DFT results

β-NaN₃ (101̄0) surface, t_film = 5.3 Å
functional: GGA-PBEsol
ionization potential (IP): 4.13 eV

AsSeCl (P63mc), sheet, 2 layers
functional: HSE06+D3(BJ)
remark: doubtful
ionization potential (IP): 7.32 eV

intermetallic Zr₃PtPd₂Zn₃ (P6̄2m, no. 189)
functional: r²SCAN
electronic density of states near the Fermi level (within about 0.2 eV): 0.653 states/eV per atom

strontium arsenide Sr₃As₂ (Immm, no. 71), (010) slab, t_film = 11.9 Å
functional: HSE
calculated bandgap: 0.79 eV

tungsten molybdenum silicide W₃MoSi₈ (Cmmm, no. 65), germanium on the silicon site (next to 1 Mo, 5 Si and 4 W), doped with 12.5% germanium
functional: GGA-PBEsol
electronic density of states near the Fermi level (within about 0.4 eV): 0.145 states/eV per atom

Hg₇Se₂Te₅ (Cm, no. 8)
functional: r²SCAN
a-axis length: 15.17 angstrom
lattice parameter b: 4.573 angstrom
lattice parameter c: 13.67 angstrom
lattice parameter β (conventional cell): 95.60 °

ZrRhAs (P-62m)
functional: PET-OMat-S (machine-learned potential)
atomic volume: 16.8 Å³ per atom

MgGeSbAs (I2₁2₁2₁, no. 24)
functional: GGA-PBEsol
Voigt–Reuss–Hill shear modulus: 20.54 GPa
Hill-averaged Young's modulus: 54.06 GPa
Voigt-Reuss-Hill Poisson ratio ν_VRH: 0.316
longitudinal wave velocity of the polycrystalline aggregate: 4.157 km s⁻¹
transverse elastic wave velocity in the polycrystal: 2.157 km s⁻¹
Debye temperature from elastic wave velocities: 237.8 K

NaNbO3 (R3c), Pb substituting for Na, 1 in 8
functional: DFT-LDA
remark: doubtful: it includes the strain energy of another functional's geometry
energy of substitution: 1.82 eV

indium gallium aluminum antimonide InGa₃Al₃Sb₇ (P1, no. 1), neutral missing antimony atom (site 4 of 7), pure-element reservoirs, 28-atom supercell
functional: r²SCAN+D3(BJ)-ATM
E_form: 3.29 eV

scandium nickel bismuth antimonide Sc₂Ni₂BiSb (R3m, no. 160), selenium on the antimony site, doped with 25% selenium
functional: GGA-PBEsol
calculated maximum gap around the Fermi energy: 0.224 eV
calculated energy separation between the highest filled and lowest empty states: 0.000 eV

zinc gold phosphide Zn₄AuP₇ (P1, no. 1), close dopant pair
functional: r²SCAN+SOC
remark: doubtful: it includes the strain energy of another functional's geometry
defect–defect interaction energy (negative if attractive): -0.658 eV

Sr-hardystonite (Sr₂ZnSi₂O₇), magnesium on the zinc site, 1 of 4 replaced
functional: HSE
calculated maximum gap around the Fermi energy: 5.903 eV
calculated energy separation between the highest filled and lowest empty states: 5.903 eV

CsCuSe (Cmcm), (100) surface, 10.9 Å film
functional: r²SCAN
γ_surf: 0.29 J/m²

Al₄CS₄ (Cmc2₁, no. 36)
functional: AM05
calculated bandgap: 2.48 eV

intermetallic Mg₂Sn₅ (P4/mbm, no. 127)
functional: HSE
calculated bandgap: 0.00 eV